First-principles data

SbTeSe3 [P2_1/m] / r²SCAN+rVV10 / computed band gap with spin-orbit coupling 0.00 eV